monoclinic BiMgS2Cl [C2/m]
functional: r2SCAN with spin–orbit coupling
valence spin splitting: 0.00 meV
valence spin splitting coefficient α: 0.00 eV Å
conduction spin splitting: 0.00 meV
conduction spin splitting coefficient α: 0.00 eV Å